Crystal  Symmetry  Case  Method  Result
Hf<sub>2</sub>CoCuSn<sub>2</sub>  I-42d, #122  temperature: 300  r2SCAN  largest eigenvalue of κ<sub>lat</sub> (r2SCAN, phonon BTE, T = 300 K) 12.09 W m-1 K-1; directionally averaged lattice thermal conductivity κ<sub>l</sub> at 300 K for a monoisotopic composition (Peierls–Boltzmann equation, r2SCAN) 12.24 W m-1 K-1; four-phonon scattering fraction for heat-carrying modes at 300 K from the Boltzmann transport equation with r2SCAN 2.8 %; thermal-conductivity-weighted median phonon mean free path at 300 K from r2SCAN BTE calculations 91.0 nm; r2SCAN-BTE κ<sub>l</sub> ∥ a at 300 K 11.95 W m-1 K-1; lattice thermal conductivity along the b axis at 300 K (BTE, r2SCAN) 11.95 W m-1 K-1
ZnBeTe<sub>2</sub>  P-4m2, #115  temperature: 300  r2SCAN  largest eigenvalue of κ<sub>lat</sub> (r2SCAN, phonon BTE, T = 300 K) 21.33 W m-1 K-1; directionally averaged lattice thermal conductivity κ<sub>l</sub> at 300 K for a monoisotopic composition (Peierls–Boltzmann equation, r2SCAN) 22.07 W m-1 K-1; four-phonon scattering fraction for heat-carrying modes at 300 K from the Boltzmann transport equation with r2SCAN 11.0 %; thermal-conductivity-weighted median phonon mean free path at 300 K from r2SCAN BTE calculations 109.6 nm; r2SCAN-BTE κ<sub>l</sub> ∥ a at 300 K 21.33 W m-1 K-1; lattice thermal conductivity along the b axis at 300 K (BTE, r2SCAN) 21.33 W m-1 K-1
CuAl3Sb2Te2  P-4m2  -  r2SCAN  largest eigenvalue of κ<sub>lat</sub> (r2SCAN, phonon BTE, T = 300 K) 16.07 W m-1 K-1
CsZnAlAs2  I-4m2  temperature: 300  r2SCAN  largest eigenvalue of κ<sub>lat</sub> (r2SCAN, phonon BTE, T = 300 K) 3.90 W m-1 K-1; directionally averaged lattice thermal conductivity κ<sub>l</sub> at 300 K for a monoisotopic composition (Peierls–Boltzmann equation, r2SCAN) 3.06 W m-1 K-1; proportion of the scattering of heat-conducting phonons due to four-phonon processes at 300 K with the r²SCAN meta-GGA 14 %; thermal-conductivity-weighted median phonon mean free path at 300 K from r2SCAN BTE calculations 12.8 nm; r2SCAN-BTE κ<sub>l</sub> ∥ a at 300 K 3.90 W m-1 K-1; lattice thermal conductivity along the b axis at 300 K (BTE, r2SCAN) 3.90 W m-1 K-1